According to r2SCAN+rVV10, atomic N adsorbed on bare C54-TiSi2(001) (coverage of 0.64 nm⁻²) (remark: the thin slab distorts; the surface is metastable, as it has a lower form) has a deformation energy of the surface of 0.16 eV, an interaction energy of the deformed adsorbate and surface of -6.84 eV, a nonlocal dispersion term of the adsorption energy of -0.09 eV, a zero-point energy change on adsorption of 0.09 eV and a highest harmonic wavenumber of the adsorbate of 817 cm-1.
At the r2SCAN+rVV10 level, wurtzite Al0.67Sc0.33N with B on 16.7% of the cation sites ((0001) film at -3% biaxial strain, one quasi-random Al24Sc16B8N48 cell) (remark: not checked against measurements) shows a static permittivity perpendicular to c (at fixed strain) of 11.01 and a static permittivity along c (at fixed strain) of 15.50.
According to HSE06 (partly with r2SCAN force constants) + T-matrix and Boltzmann transport, a F$_\text{O}$ center in wurtzite BeO (space group P6$_{3}$mc) (q = +1, n$_{def}$ = 1 × 10²⁰ cm⁻³, no scattering by free carriers) (remark: the same calculation in r2SCAN missed its lab check on dopants that give free carriers; the defect's scattering is probably a little low) has a lattice thermal conductivity at 300 K (perpendicular to c) of 251 W/(m K) and a lattice thermal conductivity at 300 K (along c) of 256 W/(m K).
At the transition-state theory on optB88-vdW//r2SCAN+rVV10 level, the reaction [C6H13S]* + MoO2Cl2 → Cl* + [C6H13S]MoO2Cl at a full inhibitor layer of hexanethiol (bound by HexSH + OH* → C6H13S* + H2O; 4.5 per nm²), less one molecule per cell, on a-Al$_{2}$O$_{3}$ slab with 7.2 surface OH per nm² (supercell area 1.11 nm², p$_{gas}$ = 10 Pa) (remark: not checked against measurements; from a constrained structure, not a true saddle; one patch of a glass that a learned potential made; the products lie above the transition state; the separated products may be too high; the slab has a lower form; the top may be a constrained point on the way into the layer; with estimated vibrations) shows a log10 of the net rate per site in s⁻¹, ignoring competing reactions (250 °C) of -1.7, a log10 of the net rate per site in s⁻¹, ignoring competing reactions (400 °C) of -1.4 and a log10 of the net rate per site in s⁻¹, ignoring competing reactions (550 °C) of -1.1.
According to RPBE on rescaled r2SCAN geometries, a free-standing 0.64 nm diameter [100] nanowire of PtSi (space group Pnma) (12 atoms per repeat, as Pt6Si6, 300 K, current along the wire) (remark: not checked against measurements; partly reconstructed from the ideal cut; gapped, so only thermal carriers conduct and the value is very unsure) has a ballistic conductance of 0.0136 G₀, a ballistic conductance per cross-sectional area of 0.0032 ×10¹⁵ S/m², a ratio to the bulk's ballistic conductance per area of 0.0074 and a ratio to the bulk's conductivity (at the same constant relaxation time) of 0.0017.
According to r2SCAN ΔSCF on r2SCAN+rVV10 geometries, a surface Ru atom (bonded to 9 Ru, and to Ta of the adsorbate; 0.1 Å above the adsorbate-free surface's top heavy atom) beside reacted Ta(NMe2)5 (split into C8H24N4Ta (on Ru) and C2H6N (on Ru)) on pristine Ru(0001) (surface coverage 0.99 nm⁻²) (remark: its lab check passed, but had no case like this; other products may be lower) has a core-level Ru 3d5/2 binding energy (from the Fermi level, calibrated to one measured line) of 279.69 eV, a core-level Ru 3d5/2 binding-energy shift (relative to the substrate's own line) of -0.31 eV, an initial-state part of the Ru 3d5/2 shift (relative to the substrate's own line) of -0.35 eV and a final-state (screening) part of the Ru 3d5/2 shift (relative to the substrate's own line) of 0.04 eV.
According to rev-vdW-DF2, the dissociation step *CCC → *C2 + *C on the (110) facet of IrAl terminated by both Al and Ir (remark: this method missed its lab check) has an activation barrier from the adsorbed reactant of 1.28 eV.
According to r2SCAN+rVV10 on rescaled r2SCAN geometries, the V_Ni–B complex in AlNi$_{3}$ (space group Pm$\bar{3}$m) (B next to 5 Ni, including the vacancy's formation, B taken from α-rhombohedral B, removed Ni referred to the pure element) (remark: not checked against measurements; run without spin, though r2SCAN would give the crystal moments) has a solution energy (without zero-point energy) of 0.44 eV.
At the CCSD(T)//ωB97X-D3(BJ) level, the gas-phase dissociative ionization e⁻ + MoO2Cl(OEt) → MoO2Cl⁺ + OEt + 2 e⁻ (remark: not checked against measurements; some of this molecule's thresholds have a large triples correction; a structure keeps a stray imaginary mode) shows a thermochemical threshold energy at 0 K of 13.57 eV.
According to PBEsol ΔSCF on r2SCAN+rVV10 geometries, an F atom (bonded to Br; F-Br 1.74 Å) of gaseous bromine trifluoride (BrF3) (free molecule) has a core-level F 1s binding energy (from the vacuum level, calibrated to one measured line) of 693.80 eV and a core-level F 1s binding-energy shift (relative to F bonded to H in gaseous HF) of -0.51 eV.
At the transition-state theory on r2SCAN+rVV10 with PBEsol's prefactor level, a single W atom adsorbed at an A-type, square-microfaceted step of Pt(111) (remark: this method missed its lab check on barriers; the adatom is metastable, as it's lower once it enters or rearranges the surface; the program warned about an electronic state; the slab's magnetism may be an artefact) shows a rate per path of hopping on the terrace (25 °C) of 1.4e+09 s⁻¹, a rate per path of hopping on the terrace (100 °C) of 6.8e+09 s⁻¹, a rate per path of hopping on the terrace (250 °C) of 4.3e+10 s⁻¹ and a rate per path of hopping on the terrace (400 °C) of 1.2e+11 s⁻¹.
According to TASK, O-deficient site (V_O) with 2 H added, close to the a-Al$_{2}$O$_{3}$/a-InGaZn$_{4}$O$_{7}$ interface (depth in a-Al$_{2}$O$_{3}$ = 0.7 Å, relative to interface 1) (remark: one site in one model; one charge is only metastable; includes a wider rearrangement of the stack; the same calculation in HSE06 missed its lab check) has a transition level above valence band of amorphous InGaZn4O7 (+2/+1) of 5.35 eV and a transition level above valence band of amorphous InGaZn4O7 (+2/0) of 2.43 eV.
According to HISS, a substitutional nitrogen impurity (N_O) in amorphous In-Ga-Zn-O of composition In:Ga:Zn = 3:2:1 (O site, originally CN = 4 with r(Ga–O) = 1.85, 1.97 Å and r(In–O) = 2.25, 2.63 Å) (remark: a learned potential made the glass; not checked against measurements, and a related check on crystals missed; one site in one model; includes a lasting rearrangement of the glass) has a transition level below conduction band (+1/-1) of 1.67 eV and a transition level above valence band (+1/-1) of 1.77 eV.
According to r2SCAN ΔSCF on r2SCAN+rVV10 geometries, an I atom (bonded to 2 Ru of the surface) of reacted SiH2I2 (split into SiH (on Ru), H (on Ru), I (on Ru) and I (on Al and Ru)) on clean RuAl(110) (surface coverage 1.00 nm⁻²) (remark: not checked against measurements; other products may be lower) has a core-level I 3d5/2 binding-energy shift (relative to I bonded to Si in gaseous SiH2I2, after adding the adsorbate-free surface's work function) of -2.31 eV, an initial-state part of the I 3d5/2 shift (relative to I bonded to Si in gaseous SiH2I2, after adding the adsorbate-free surface's work function) of 0.67 eV and a final-state (screening) part of the I 3d5/2 shift (relative to I bonded to Si in gaseous SiH2I2, after adding the adsorbate-free surface's work function) of -2.98 eV.
At the r2SCAN on HSE06 geometries level, a Tc$_\text{Si}$ center in quartz (SiO$_{2}$) (space group P3$_{2}$21) (charge +2, spin 1/2, about C2 symmetry, nucleus: Si with 4 O at 1.60 to 1.64 Å, 4.39 Å from the atom with the most spin, mean of 2 alike) shows a net spin on the atom (in its Voronoi cell) of 0.000 electrons.
According to G0W0@r2SCAN + r2SCAN relaxation energies, Ir on Al's site in CuAu-ordered GaAlAs2 (space group P-4m2) (an ordered alloy) (remark: spin-orbit coupling matters here, and is left out; less sure for a partly filled d or f shell; a lower state may be missing; not converged with the cell's size; not checked against measurements) has a transition level above valence band (+2/+1) of 0.38 eV.
At the rev-vdW-DF2 level, CoSi$_{2}$(110) (Co/Si-terminated) with an acac adlayer (1.62 nm² cell, acac: acetylacetonate) (remark: the surface itself rearranges) shows a work function (4.9 per nm²) of 3.58 eV and a mean Bader charge per adsorbate (4.9 per nm²) of -0.87 e.
According to r2SCAN + Landauer transport, the fcc Au(111) / hcp Ru(0001) junction (listed from the bottom up, matched at 13:16 surface cells, strained by up to 1.4%, each crystal's close-packed rows turned from the last one's by 14°) (remark: this method missed its lab check; an idealized interface) has a specific resistance of 1.36 fΩ m², a mean electron reflection probability (incident from the lower Au) of 47.7 %, a mean electron reflection probability (incident from the upper Ru) of 73.8 % and a Landauer conductance per area of 0.4463 ×10¹⁵ S/m².
According to PBE0-D3(BJ), gaseous MgCp(SH) has a dipole moment of 2.54 D, a HOMO energy of -6.70 eV, a theoretical HOMO-LUMO gap of 5.91 eV, a zero-point energy of 242.8 kJ/mol, a standard entropy at 298 K of 375 J/(mol K) and a harmonic wavenumber of the strongest infrared band of 807 cm-1.
At the DD-r2SCAN level, a Mn$_\text{i}$ center in Si-I (M$_{tot}$ = 5 μ_B at q = +2, M$_{tot}$ = 4 μ_B at q = +1) shows a transition level above valence band (+2/+1) of 0.30 eV and a transition level below conduction band (+2/+1) of 0.84 eV. In experiments on Si (Fd-3m), the defect level above the valence band is 0.27 eV (for Mn, double donor, interstitial) and the defect level above the valence band is 0.27 eV (for Mn, double donor, interstitial, activation energy).
At the hybrid DFT (HSE06) level, a V$_\text{O}$ center in A-type La$_{2}$O$_{3}$ (O sublattice position coordinated by 6 La atoms, mean separation 2.73 Å, total spin magnetization 0 μB (charge state +2), 1 μB (charge state +1), metastable state of the +2 defect) (remark: the host also self-traps holes; such barriers missed their lab check, and real ones can be far lower) shows a classical capture barrier from the configuration-coordinate curves (hole capture at charge +1) of 2.10 eV and a Marcus capture barrier (hole capture at charge +1) of 1.22 eV.
At the HSE06 on r2SCAN geometries level, a Zn atom (bonded to 4 O; 3.58 Å from the defect) at an O vacancy (charge +2; the missing O was bonded to 1 In, 1 Ga and 2 Zn; nearest metals Zn at 2.0 Å, Ga at 2.1 Å, In at 2.3 Å, Zn at 2.8 Å and Zn at 3.0 Å) in amorphous In-Ga-Zn oxide (In:Ga:Zn = 5:1:6) (remark: such values missed their lab check; a learned potential made the glass) shows a quadrupole coupling C_Q of ⁶⁷Zn of -8.4 MHz.
According to LAK on r2SCAN geometries, bulk GaAs (F-43m) in which Se substitutes for 6.25% of the As (N_Se = 1.4×10²¹ cm⁻³) (periodic dopants in charge state q = 0, undoped lattice parameters from r2SCAN, w/o SOC) (remark: the same calculation in HSE06 missed its lab check) has a rise of the absorption edge (undoped host with as many electrons in rigid bands) of 0.758 eV, an optical effective mass (undoped host with as many electrons in rigid bands) of 0.249 m_e and a unscreened plasma energy (undoped host with as many electrons in rigid bands) of 2.76 eV.
At the B2GP-PLYP-D3(BJ)//ωB97X-D3(BJ) level, the gas-phase ion-pair formation e⁻ + GeH2(NHMe2) → GeH(NHMe2)⁺ + H⁻ + e⁻ (remark: not checked against measurements) shows a thermochemical threshold energy at 0 K of 8.45 eV.
At the r2SCAN+rVV10 level, ferroelectric orthorhombic (Pca2_1) ZrO$_{2}$(111) sandwiched between short-circuited Si-terminated NiSi$_{2}$(111) electrodes (6 cation planes thick, fluorite-type NiSi2 strained to fit the film, abrupt single-domain model, polarization counted from cubic fluorite, at the interface that the polarization points away from) (remark: not checked against measurements; the electrode is strained by up to 5.6%; the film reconstructed here) shows an areal density of contacts from the film's O to the electrode's Si of 6.6 per nm², a shortest length of contacts from the film's O to the electrode's Si of 1.69 Å, a mean length of contacts from the film's O to the electrode's Si of 1.73 Å, an areal density of contacts from the film's Zr to the electrode's Si of 19.7 per nm², a shortest length of contacts from the film's Zr to the electrode's Si of 3.14 Å and a mean length of contacts from the film's Zr to the electrode's Si of 3.29 Å.
According to ωB97M-V//ωB97X-D3(BJ), the dissociative (e,2e) reaction of gas-phase Ge(GeH$_{3}$)Cl$_{3}$ leading to neutral Ge(GeH$_{3}$)Cl$_{2}$ and the Cl⁺ ion (remark: not checked against measurements) has a thermochemical threshold energy at 0 K of 16.82 eV.
At the PBE0-D3(BJ)/SMD//B3LYP-D4 with no outer waters level, [MoO$_{4}$]²⁻ + C$_{2}$H$_{4}$O$_{3}$ ⇌ [MoO$_{3}$(C$_{2}$H$_{2}$O$_{3}$)]²⁻ + H$_{2}$O in water (ligand, in any protonation state: glycolate) (remark: not checked against measurements, and ωB97M-V/SMD's mean absolute error on binding constants is 8.1 log units) shows a log10 of the equilibrium constant at 25 °C of 5.4.
According to LAK on r2SCAN geometries, a Zn atom (neighbours O at 1.85, 1.85 and 2.09 Å; H at 1.68 Å; nearest metal Ga at 3.10 Å; 1.68 Å from the defect) at interstitial H (charge 0; as H on metal; nearest metals Zn at 1.7 Å, Ga at 2.0 Å, Zn at 3.3 Å, Zn at 3.7 Å and In at 3.7 Å) in InGaZnO$_{4}$ in a low-density amorphous state at 4.75 g/cm³ (remark: a learned potential made the glass; the structure isn't a minimum in HSE06; the isotropic part lacks core polarization; this form is never the stable one in HSE06) has an isotropic ⁶⁷Zn hyperfine coupling of -73.0 MHz, a principal ⁶⁷Zn hyperfine value (smallest in size) of -59.0 MHz, a principal ⁶⁷Zn hyperfine value (middle in size) of -64.0 MHz and a principal ⁶⁷Zn hyperfine value (largest in size) of -98.0 MHz.
According to rev-vdW-DF2, 1H-NbS$_{2}$ monolayer, free-standing, with one top-side S point vacancy and one Co atom (at the saddle point for penetration through the sheet) has a deformation energy of the sheet of 1.84 eV.
At the RPBE//rev-vdW-DF2 level, the dissociation step *CH$_{2}$C(O)CHCCHC → *CCHCCHCO + *CH$_{2}$ on the (111) facet of Ir shows an activation barrier from the adsorbed reactant of 1.06 eV.
At the r2SCAN+rVV10//rev-vdW-DF2 level, CH$_{3}$C(O)CHC(O)O* dissociation to CH$_{3}$C(O)CHCO* + O* at the (111) surface of copper (remark: the same calculation in rev-vdW-DF2 missed its lab check) shows an activation barrier from the adsorbed reactant of 1.42 eV.
At the ωB97M-V without VV10//ωB97X-D3(BJ) level, gaseous TeF (name: tellurium monofluoride) (remark: not checked against measurements) shows a mean static electronic polarizability of 5.74 Å³.